Calculated properties

Sn5Ge6C (Pm, No. 6) was studied in PET-OMAD-S (machine-learned potential), where its arithmetic mean of the Voigt and Reuss shear moduli equals 23.80 GPa, its aggregate Young's modulus Y (VRH) equals 62.52 GPa, its Poisson's ratio (Voigt–Reuss–Hill average) equals 0.313, its Vickers hardness (empirical model) equals 3.594 GPa, its longitudinal sound velocity v_l (polycrystalline) equals 3.894 km/s and its shear sound speed (polycrystalline) equals 2.031 km/s.

Within PET-OMat-S (machine-learned potential), OsMn3Y2Si4 (P-4m2, No. 115) is found to have an arithmetic mean of the Voigt and Reuss shear moduli of 76.17 GPa, an aggregate Young's modulus Y (VRH) of 192.8 GPa, an elastic tensor component C11 of 214.2 GPa, an elastic tensor component C12 of 100.2 GPa, an elastic tensor component C13 of 95.59 GPa and an elastic tensor component C33 of 223.4 GPa.

Al4Cu2Ni (Cmmm, No. 65) was studied in HSEsol (remark: doubtful: the k-mesh, or the interpolation on it, may be too coarse), where its arithmetic mean of the Voigt and Reuss shear moduli equals 89.25 GPa and its aggregate Young's modulus Y (VRH) equals 218.7 GPa.

Ag3Mg5 (Cmmm, No. 65) was studied in PET-MAD-S 1.6 (machine-learned potential), where its arithmetic mean of the Voigt and Reuss shear moduli equals 25.80 GPa, its aggregate Young's modulus Y (VRH) equals 67.23 GPa, its Poisson's ratio (Voigt–Reuss–Hill average) equals 0.303, its longitudinal sound velocity v_l (polycrystalline) equals 4.316 km/s, its shear sound speed (polycrystalline) equals 2.294 km/s and its Debye temperature from elastic wave velocities equals 286.8 K.

Sn6AgCo (R-3, No. 148) was studied in PET-OMat-S (machine-learned potential), where its arithmetic mean of the Voigt and Reuss shear moduli equals 15.03 GPa, its aggregate Young's modulus Y (VRH) equals 40.96 GPa, its elastic tensor component C11 equals 83.42 GPa, its elastic tensor component C12 equals 50.59 GPa, its elastic tensor component C13 equals 43.52 GPa and its elastic tensor component C33 equals 45.54 GPa.

Within optB88-vdW, PbSrTe2 (P4/mmm, No. 123) (keeping the CaPbTe2 lattice) is found to have an arithmetic mean of the Voigt and Reuss shear moduli of 24.09 GPa, an aggregate Young's modulus Y (VRH) of 62.50 GPa, an elastic tensor component C11 of 85.38 GPa, an elastic tensor component C12 of 56.37 GPa and an elastic tensor component C13 of 12.37 GPa.

Cs3TeO4F (I4/mcm, No. 140) was studied in SevenNet-0 (machine-learned potential), where its arithmetic mean of the Voigt and Reuss shear moduli equals 9.88 GPa, its aggregate Young's modulus Y (VRH) equals 25.09 GPa, its elastic tensor component C11 equals 28.51 GPa, its elastic tensor component C12 equals 10.61 GPa, its elastic tensor component C13 equals 13.86 GPa and its elastic tensor component C33 equals 30.05 GPa.

PbLaCsF6 (P321, No. 150) (P3 site ordering, fraction of unlike pairs = 40%) was studied in PET-MAD-S 1.6 (machine-learned potential), where its arithmetic mean of the Voigt and Reuss shear moduli equals 22.71 GPa, its aggregate Young's modulus Y (VRH) equals 59.15 GPa, its ω_max(Γ) of the simulation cell equals 412.6 cm⁻¹, its E − E(P3 order, 60% unlike pairs) equals 5.624 meV atom⁻¹, its Poisson's ratio (Voigt–Reuss–Hill average) equals 0.302 and its longitudinal sound velocity v_l (polycrystalline) equals 3.561 km/s.

ZnHg3STe3 (R3m, No. 160) was studied in PBEsol, where its arithmetic mean of the Voigt and Reuss shear moduli equals 15.12 GPa, its aggregate Young's modulus Y (VRH) equals 40.92 GPa, its elastic tensor component C11 equals 70.02 GPa, its elastic tensor component C12 equals 35.21 GPa, its elastic tensor component C13 equals 31.82 GPa and its elastic tensor component C33 equals 79.85 GPa.

Pb3CdS2Se2 (R-3m) was studied in MACE-MPA-0 (machine-learned potential), where its arithmetic mean of the Voigt and Reuss shear moduli equals 14.58 GPa, its aggregate Young's modulus Y (VRH) equals 39.93 GPa, its elastic tensor component C11 equals 62.99 GPa, its elastic tensor component C12 equals 46.30 GPa, its elastic tensor component C13 equals 40.93 GPa and its elastic tensor component C33 equals 74.87 GPa.

Within PET-MAD-S 1.6 (machine-learned potential), GaPt6Pd2 (Imm2, No. 44) is found to have an arithmetic mean of the Voigt and Reuss shear moduli of 46.36 GPa, an aggregate Young's modulus Y (VRH) of 129.3 GPa, a Poisson's ratio (Voigt–Reuss–Hill average) of 0.394, a longitudinal sound velocity v_l (polycrystalline) of 3.861 km/s, a shear sound speed (polycrystalline) of 1.614 km/s and a Debye temperature from elastic wave velocities of 220.1 K.

Co4CuIn (F-43m) was studied in MACE-MPA-0 (machine-learned potential), where its arithmetic mean of the Voigt and Reuss shear moduli equals 49.64 GPa, its aggregate Young's modulus Y (VRH) equals 134.3 GPa, its elastic tensor component C11 equals 211.5 GPa, its elastic tensor component C12 equals 123.1 GPa, its elastic tensor component C44 equals 53.62 GPa and its Poisson's ratio (Voigt–Reuss–Hill average) equals 0.353.